| Compound | Space group | System | Theory | Remark | Result |
|---|---|---|---|---|---|
| Cd₃ZnAg₄Sc₈ | Fmm2 | - | r²SCAN | - | density of states within about 0.4 eV of the Fermi level 0.835 states/eV per atom; energy of mixing from Sc2AgZn and Sc2AgCd in the Pmma structure 6.264 meV/atom |
| Mo₆YSe₈ | R3̄ | neutral yttrium self-interstitial (Yᵢ), 30-atom supercell | GGA-PBEsol | - | density of states within about 0.4 eV of the Fermi level 0.235 states/eV per atom |
| Cu₄ScMg | F4̄3m | - | r²SCAN | - | density of states within about 0.4 eV of the Fermi level 0.479 states/eV per atom |
| GaNiRu₂Sc₄ | R3̄m | substitutional yttrium on the scandium site (Y_Sc) (next to 3 Ga, 1 Ni, 4 Ru and 6 Sc), on 1 of 16 sublattice sites | r²SCAN | - | density of states within about 0.4 eV of the Fermi level 0.501 states/eV per atom |
| Ba3Ti2O6 | I4/mmm | - | HSEsol | - | density of states within about 0.4 eV of the Fermi level 0.234 states/eV per atom |
| Mg5HfAu6 | C2/m | - | HISS | - | density of states within about 0.4 eV of the Fermi level 0.292 states/eV per atom |
| iron monoboride (FeB) | Cmcm | substitutional cobalt on the iron site (Co_Fe), on 1 of 12 sublattice sites | LDA | - | density of states within about 0.4 eV of the Fermi level 0.730 states/eV per atom; spin polarisation near the Fermi level -48.65 % |
| GaPt₃Ba₂ | Pmm2 | - | r²SCAN | - | density of states within about 0.4 eV of the Fermi level 0.482 states/eV per atom |
| NiMo₂Ti₃ | P4/mmm | neutral titanium vacancy (V_Ti) (8-fold site), 24-atom supercell | HSE | - | density of states within about 0.4 eV of the Fermi level 0.808 states/eV per atom |
| GaBaP₂O₈ | C2/m | substitutional carbon on the phosphorus site (C_P), on 1 of 8 sublattice sites | GGA-PBEsol | doubtful: the average over energy may be far from the value at the Fermi level itself, and can even change the other way | density of states within about 0.4 eV of the Fermi level 0.654 states/eV per atom |
| Fe₄La₄Si₅Ge₃ | Cm | - | HSE | - | density of states within about 0.4 eV of the Fermi level 0.360 states/eV per atom |
| NiRh₂Ti | P4/mmm | neutral antisite nickel on the titanium sublattice (Ni_Ti), 32-atom supercell | HSE | - | density of states within about 0.4 eV of the Fermi level 0.422 states/eV per atom; spin polarisation near the Fermi level -23.95 %; net spin moment of the cell 12.44 μB; largest spin moment on one atom 1.278 μB |